r2SCAN+U+rVV10 shifted to the HSE06 gap run on FrCrBr3 (C2/m) finished: theoretical E_onset − Eg = 0.27 eV, photon energy at which the direct absorption coefficient reaches 10 μm⁻¹ = 4.78 eV, 589 nm absorption coefficient due to k-conserving transitions = 0.00 per μm, ideal solar cell efficiency for a 0.5 μm thick absorber with direct absorption only = 4.4 %
r2SCAN+U shifted to the HSE06 gap run on La₂LiO₆W (P2₁/c, No. 14) finished: theoretical E_onset − Eg = 0.11 eV, photon energy at which the direct absorption coefficient reaches 10 μm⁻¹ = 3.22 eV, 589 nm absorption coefficient due to k-conserving transitions = 0.98 per μm, ideal solar cell efficiency for a 0.5 μm thick absorber with direct absorption only = 16.7 %
r2SCAN shifted to the HSE06 gap run on Lu₃O₃P (C2/m, No. 12) finished: theoretical E_onset − Eg = 0.42 eV, photon energy at which the direct absorption coefficient reaches 10 μm⁻¹ = 2.68 eV, 589 nm absorption coefficient due to k-conserving transitions = 0.00 per μm, ideal solar cell efficiency for a 0.5 μm thick absorber with direct absorption only = 11.9 %
r2SCAN+rVV10 shifted to the HSE06 gap run on Np₂PuRb₃Te₆ (P3̄1m, No. 162) finished: theoretical E_onset − Eg = 0.24 eV, photon energy at which the direct absorption coefficient reaches 10 μm⁻¹ = 2.31 eV, 589 nm absorption coefficient due to k-conserving transitions = 0.16 per μm, ideal solar cell efficiency for a 0.5 μm thick absorber with direct absorption only = 15.3 %
r2SCAN shifted to the HSE06 gap run on AgCaO₆Se₂ (C2/c, No. 15) finished: theoretical E_onset − Eg = 0.04 eV, photon energy at which the direct absorption coefficient reaches 10 μm⁻¹ = 2.25 eV, 589 nm absorption coefficient due to k-conserving transitions = 0.00 per μm, ideal solar cell efficiency for a 0.5 μm thick absorber with direct absorption only = 10.4 %
r2SCAN shifted to the HSE06 gap run on Cs₂F₆LiPd (C2/m, No. 12) finished: theoretical E_onset − Eg = 0.09 eV, photon energy at which the direct absorption coefficient reaches 10 μm⁻¹ = 5.83 eV, 589 nm absorption coefficient due to k-conserving transitions = 0.00 per μm, ideal solar cell efficiency for a 0.5 μm thick absorber with direct absorption only = 1.7 %
r2SCAN+rVV10 shifted to the HSE06 gap run on Br₂PtS₆ (P1̄, No. 2) finished: theoretical E_onset − Eg = 0.32 eV, photon energy at which the direct absorption coefficient reaches 10 μm⁻¹ = 3.18 eV, 589 nm absorption coefficient due to k-conserving transitions = 0.00 per μm, ideal solar cell efficiency for a 0.5 μm thick absorber with direct absorption only = 8.2 %
r2SCAN+rVV10 shifted to the HSE06 gap run on BaFScTe₂ (P4/mmm, No. 123) finished: theoretical E_onset − Eg = 0.71 eV, photon energy at which the direct absorption coefficient reaches 10 μm⁻¹ = 2.05 eV, 589 nm absorption coefficient due to k-conserving transitions = 11 per μm, ideal solar cell efficiency for a 0.5 μm thick absorber with direct absorption only = 14.0 %
r2SCAN shifted to the HSE06 gap run on Ni₂Sn₂TaY (Pmn2₁, No. 31) finished: theoretical E_onset − Eg = 0.46 eV, photon energy at which the direct absorption coefficient reaches 10 μm⁻¹ = 1.21 eV, 589 nm absorption coefficient due to k-conserving transitions = 47 per μm, ideal solar cell efficiency for a 0.5 μm thick absorber with direct absorption only = 8.9 %
r2SCAN+rVV10 shifted to the HSE06 gap run on PaHS2 (R3m) finished: theoretical E_onset − Eg = 0.37 eV, photon energy at which the direct absorption coefficient reaches 10 μm⁻¹ = 2.94 eV, 589 nm absorption coefficient due to k-conserving transitions = 0.00 per μm, ideal solar cell efficiency for a 0.5 μm thick absorber with direct absorption only = 7.9 %
r2SCAN+rVV10 shifted to the HSE06 gap run on Tl3Nd2DyTe6 (C2/m) (remark: 4f levels left out) finished: theoretical E_onset − Eg = 1.26 eV, photon energy at which the direct absorption coefficient reaches 10 μm⁻¹ = 2.73 eV, 589 nm absorption coefficient due to k-conserving transitions = 0.15 per μm, ideal solar cell efficiency for a 0.5 μm thick absorber with direct absorption only = 6.3 %
r2SCAN shifted to the HSE06 gap run on thulium sesquisulfide (Tm₂S₃) (P2₁/m, No. 11) (remark: 4f levels left out) finished: theoretical E_onset − Eg = 0.62 eV, photon energy at which the direct absorption coefficient reaches 10 μm⁻¹ = 3.77 eV, 589 nm absorption coefficient due to k-conserving transitions = 0.019 per μm, ideal solar cell efficiency for a 0.5 μm thick absorber with direct absorption only = 8.5 %
r2SCAN shifted to the HSE06 gap run on CdLaOP (R3̄m, No. 166) finished: theoretical E_onset − Eg = 0.56 eV, photon energy at which the direct absorption coefficient reaches 10 μm⁻¹ = 3.03 eV, 589 nm absorption coefficient due to k-conserving transitions = 0.00 per μm, ideal solar cell efficiency for a 0.5 μm thick absorber with direct absorption only = 8.3 %
r2SCAN+U shifted to the HSE06 gap run on O₆ScV₂Zr (P1, No. 1) finished: theoretical E_onset − Eg = 0.08 eV, photon energy at which the direct absorption coefficient reaches 10 μm⁻¹ = 1.80 eV, 589 nm absorption coefficient due to k-conserving transitions = 29 per μm, ideal solar cell efficiency for a 0.5 μm thick absorber with direct absorption only = 18.0 %
r2SCAN+rVV10 shifted to the HSE06 gap run on Br₂Cs₅P₂ (Cmce, No. 64) finished: theoretical E_onset − Eg = 1.73 eV, photon energy at which the direct absorption coefficient reaches 10 μm⁻¹ = 2.77 eV, 589 nm absorption coefficient due to k-conserving transitions = 0.00 per μm, ideal solar cell efficiency for a 0.5 μm thick absorber with direct absorption only = 2.4 %
r2SCAN shifted to the HSE06 gap run on LiNpS₄Sc (Imma, No. 74) finished: theoretical E_onset − Eg = 0.31 eV, photon energy at which the direct absorption coefficient reaches 10 μm⁻¹ = 3.47 eV, 589 nm absorption coefficient due to k-conserving transitions = 0.00 per μm, ideal solar cell efficiency for a 0.5 μm thick absorber with direct absorption only = 6.8 %
r2SCAN shifted to the HSE06 gap run on Ba₅F₂N₄Zr (Amm2, No. 38) finished: theoretical E_onset − Eg = 0.36 eV, photon energy at which the direct absorption coefficient reaches 10 μm⁻¹ = 3.05 eV, 589 nm absorption coefficient due to k-conserving transitions = 0.46 per μm, ideal solar cell efficiency for a 0.5 μm thick absorber with direct absorption only = 15.9 %
r2SCAN shifted to the HSE06 gap run on Rb2Na2OsO6 (C2/m) finished: theoretical E_onset − Eg = 0.29 eV, photon energy at which the direct absorption coefficient reaches 10 μm⁻¹ = 3.31 eV, 589 nm absorption coefficient due to k-conserving transitions = 0.00 per μm, ideal solar cell efficiency for a 0.5 μm thick absorber with direct absorption only = 6.5 %
r2SCAN+U shifted to the HSE06 gap run on CrLa₃Mn₃O₁₂Sr (R3, No. 146) finished: theoretical E_onset − Eg = 0.25 eV, photon energy at which the direct absorption coefficient reaches 10 μm⁻¹ = 1.29 eV, 589 nm absorption coefficient due to k-conserving transitions = 34 per μm, ideal solar cell efficiency for a 0.5 μm thick absorber with direct absorption only = 23.9 %
r2SCAN shifted to the HSE06 gap run on Ag₆AsS₆Sb (R3, No. 146) finished: theoretical E_onset − Eg = 0.72 eV, photon energy at which the direct absorption coefficient reaches 10 μm⁻¹ = 2.90 eV, 589 nm absorption coefficient due to k-conserving transitions = 0.00 per μm, ideal solar cell efficiency for a 0.5 μm thick absorber with direct absorption only = 8.1 %
r2SCAN+rVV10 shifted to the HSE06 gap run on HoS₄SmTl₂ (P2/m, No. 10) (remark: 4f levels left out) finished: theoretical E_onset − Eg = 1.09 eV, photon energy at which the direct absorption coefficient reaches 10 μm⁻¹ = 3.73 eV, 589 nm absorption coefficient due to k-conserving transitions = 0.00 per μm, ideal solar cell efficiency for a 0.5 μm thick absorber with direct absorption only = 2.5 %
r2SCAN+rVV10 shifted to the HSE06 gap run on BaBi₂S₆U (R3̄, No. 148) finished: theoretical E_onset − Eg = 0.18 eV, photon energy at which the direct absorption coefficient reaches 10 μm⁻¹ = 3.74 eV, 589 nm absorption coefficient due to k-conserving transitions = 0.00 per μm, ideal solar cell efficiency for a 0.5 μm thick absorber with direct absorption only = 8.9 %
r2SCAN+rVV10 shifted to the HSE06 gap run on HgMgSe₂ (I4̄2d, No. 122) finished: theoretical E_onset − Eg = 0.04 eV, photon energy at which the direct absorption coefficient reaches 10 μm⁻¹ = 2.81 eV, 589 nm absorption coefficient due to k-conserving transitions = 5.0 per μm, ideal solar cell efficiency for a 0.5 μm thick absorber with direct absorption only = 27.4 %
r2SCAN shifted to the HSE06 gap run on Ag₅CaO₆Sb (P3̄1c, No. 163) finished: theoretical E_onset − Eg = 0.89 eV, photon energy at which the direct absorption coefficient reaches 10 μm⁻¹ = 2.75 eV, 589 nm absorption coefficient due to k-conserving transitions = 0.35 per μm, ideal solar cell efficiency for a 0.5 μm thick absorber with direct absorption only = 11.4 %
r2SCAN+rVV10 shifted to the HSE06 gap run on Fr2Sb3 (Fmmm) finished: theoretical E_onset − Eg = 0.16 eV, photon energy at which the direct absorption coefficient reaches 10 μm⁻¹ = 1.16 eV, 589 nm absorption coefficient due to k-conserving transitions = 2.1 per μm, ideal solar cell efficiency for a 0.5 μm thick absorber with direct absorption only = 17.2 %
r2SCAN shifted to the HSE06 gap run on B₃EuLiS₆ (Cc, No. 9) finished: theoretical E_onset − Eg = 0.02 eV, photon energy at which the direct absorption coefficient reaches 10 μm⁻¹ = 2.61 eV, 589 nm absorption coefficient due to k-conserving transitions = 0.00 per μm, ideal solar cell efficiency for a 0.5 μm thick absorber with direct absorption only = 10.3 %
r2SCAN shifted to the HSE06 gap run on CaNiOTe (P2₁/m, No. 11) finished: theoretical E_onset − Eg = 0.20 eV, photon energy at which the direct absorption coefficient reaches 10 μm⁻¹ = 1.60 eV, ideal solar cell efficiency for a 0.5 μm thick absorber with direct absorption only = 26.4 %
r2SCAN+rVV10 shifted to the HSE06 gap run on K₂P₃ (Fmmm, No. 69) finished: theoretical E_onset − Eg = 0.41 eV, photon energy at which the direct absorption coefficient reaches 10 μm⁻¹ = 2.11 eV, 589 nm absorption coefficient due to k-conserving transitions = 9.9 per μm, ideal solar cell efficiency for a 0.5 μm thick absorber with direct absorption only = 20.9 %
r2SCAN+rVV10 shifted to the HSE06 gap run on Ba₂SnTe₄ (P2₁/c, No. 14) finished: theoretical E_onset − Eg = 0.06 eV, photon energy at which the direct absorption coefficient reaches 10 μm⁻¹ = 1.71 eV, 589 nm absorption coefficient due to k-conserving transitions = 18 per μm, ideal solar cell efficiency for a 0.5 μm thick absorber with direct absorption only = 31.0 %
r2SCAN+U shifted to the HSE06 gap run on Mn2Fe(PO4)3 (C2/c) finished: theoretical E_onset − Eg = 0.20 eV, photon energy at which the direct absorption coefficient reaches 10 μm⁻¹ = 2.71 eV, 589 nm absorption coefficient due to k-conserving transitions = 0.00 per μm, ideal solar cell efficiency for a 0.5 μm thick absorber with direct absorption only = 15.2 %
r2SCAN+rVV10 shifted to the HSE06 gap run on C₁₄H₁₂B₂O₄ (P2₁/c, No. 14) finished: theoretical E_onset − Eg = 0.18 eV, photon energy at which the direct absorption coefficient reaches 10 μm⁻¹ = 3.41 eV, 589 nm absorption coefficient due to k-conserving transitions = 0.00 per μm, ideal solar cell efficiency for a 0.5 μm thick absorber with direct absorption only = 1.5 %
r2SCAN+rVV10 shifted to the HSE06 gap run on C₁₆H₁₃ClOS (Cc, No. 9) finished: theoretical E_onset − Eg = 0.24 eV, photon energy at which the direct absorption coefficient reaches 10 μm⁻¹ = 2.86 eV, 589 nm absorption coefficient due to k-conserving transitions = 0.00 per μm, ideal solar cell efficiency for a 0.5 μm thick absorber with direct absorption only = 8.1 %